At the HSE level, a neutral Au vacancy (next to 8 Au and 4 Cu) in Au5Ag2Cu (C2/m) (32-atom cell) shows a DOS within ~0.4 eV of E<sub>F</sub> of 0.237 states/eV per atom.
At the HSE level, a (11-20)-oriented Ta<sub>4</sub>GaGeC<sub>2</sub> surface (P-6m2) (film thickness 6.3 Å) shows a DOS within ~0.2 eV of E<sub>F</sub> of 0.333 states/eV per atom.
At the HSE level, a neutral vacant Ba site in BaPd<sub>3</sub>Ga<sub>4</sub> (P4/mmm) (supercell of 32 atoms) shows a DOS within ~0.4 eV of E<sub>F</sub> of 0.385 states/eV per atom.
According to GGA-PBEsol, a (11-20)-oriented Ir<sub>2</sub>CoZn surface (R3m) (film thickness 6.7 Å) has a net spin moment of 0.55 μB/atom.
At the r²SCAN level, substitutional In on the Pb site (site 1 of 2) in NaIrPb<sub>2</sub>O<sub>6</sub> (R3) (1 of 6 replaced) shows a cell parameter a of 5.596 Å, a unit cell dimension c of 14.86 Å, a mean distance between the dopant and its 6 nearest neighbours of 2.225 Å and a relative change in volume per atom of -1.186 %.
At the r²SCAN level, substitutional Cd on the Al site in TiMnFeAl (F-43m) (1 of 8 replaced) (remark: doubtful) shows a DOS within ~0.4 eV of E<sub>F</sub> of 0.593 states/eV per atom, a spin polarization near E<sub>F</sub> of -14.75 %, a total spin magnetic moment of the cell of 33.15 Bohr magnetons and a maximum atom-resolved spin moment of 3.407 Bohr magnetons.
According to r²SCAN, the (001) surface of Mn3Si (Pmmn) (4.2 Å film) (remark: doubtful: the cells may differ in a second way, such as a distortion that only some of them made, so their differences needn't come from the stated change) has a DOS within ~0.2 eV of E<sub>F</sub> of 0.933 states/eV per atom, a spin polarization near E<sub>F</sub> of -23.24 % and a maximum atom-resolved spin moment of 3.211 Bohr magnetons.
At the r²SCAN level, a (100)-oriented Sb<sub>2</sub>Te<sub>3</sub> surface (Fdd2) (film thickness 9.9 Å) (remark: doubtful: it includes the strain energy of another functional's geometry) shows a γ<sub>surf</sub> of 0.26 J/m^2.
At the r²SCAN level, FeZn (P4/mmm) shows a net spin moment of 1.26 μB/atom.
At the r²SCAN level, substitutional Bi on the Sn site in Ta<sub>6</sub>CoSn<sub>2</sub> (P31m) (1 of 6 replaced) shows a cell parameter a of 7.377 Å, a unit cell dimension c of 3.453 Å, a mean distance between the dopant and its 9 nearest neighbours of 2.904 Å and a relative change in volume per atom of 0.679 %.
At the r²SCAN level, a (010)-oriented BiAlTe<sub>3</sub> surface (P2<sub>1</sub>/m) (film thickness 16.6 Å) shows an E<sub>vac</sub> − E<sub>CBM</sub> of 4.17 eV.
At the r2SCAN+rVV10 level, substitutional Fe on the Rh site in K<sub>4</sub>RhO<sub>5</sub> (I4) (1 of 4 replaced) shows a total spin magnetic moment of the cell of 13 Bohr magnetons and a maximum atom-resolved spin moment of 2.206 Bohr magnetons.
At the HSE03 level, a (001)-oriented ScPtGe surface (Pnma) (film thickness 14.8 Å) (remark: doubtful) shows a DOS within ~0.2 eV of E<sub>F</sub> of 0.398 states/eV per atom.
At the AM05 level, substitutional Li on the In site in WZ InAs (1 of 18 replaced) (remark: doubtful: it includes the strain energy of another functional's geometry) shows an energy of substitution of 1.06 eV.
At the GGA-PBEsol level, a (11-20)-oriented SrNiCuSi surface (P-6m2) (film thickness 4.0 Å) (remark: doubtful) shows a DOS within ~0.2 eV of E<sub>F</sub> of 0.885 states/eV per atom.
According to N12, substitutional S on the P site in CuAl<sub>3</sub>P<sub>2</sub>Se<sub>2</sub> (P-4m2) (1 of 8 replaced) (remark: doubtful: it includes the strain energy of another functional's geometry) has an energy of substitution of 0.72 eV.
At the r²SCAN level, BaInGe (P3m1) shows a cell parameter a of 4.587 Å and a unit cell dimension c of 5.226 Å.
At the PET-OMat-S (machine-learned potential) level, Hf<sub>3</sub>Ti<sub>4</sub>N<sub>7</sub> (I4mm) shows an E<sub>f</sub> of -1.78 eV per atom.
At the sX-LDA level, a (100)-oriented FrAuSe surface (Cmcm) (film thickness 3.6 Å) (remark: doubtful: it includes the strain energy of another functional's geometry) shows a γ<sub>surf</sub> of 0.21 J/m^2.
At the N12 level, Al substituting for Ga (site 1 of 3) in Sr2Pd3AuGa4 (P-4m2) (1 in 16) shows a DOS within ~0.4 eV of E<sub>F</sub> of 0.512 states/eV per atom.
At the r²SCAN level, Pb substituting for Mn (Pb(Mn)) (4-fold site) in YMn7O12 (#204) (1-in-14 replacement) (remark: not the ground state; doubtful: it includes the strain energy of another functional's geometry) shows an energy of substitution of 2.88 eV.
According to GGA-PBEsol, Y<sub>2</sub>GeO<sub>5</sub> (C2/c) has a calculated maximum gap around the Fermi energy of 4.135 eV and a calculated highest occupied to lowest unoccupied eigenvalue gap of 4.135 eV.
At the HSE level, the (100) surface of MgScHf (P4/nmm) (6.3 Å film) shows a calculated band-gap energy of 0.00 eV.
At the LDA level, a 2D sheet of ordered W<sub>0.5</sub>Mo<sub>0.5</sub>S<sub>1.5</sub>Se<sub>0.5</sub> (Cm) (1 ML) (remark: doubtful) shows an ionization potential of 6.11 eV.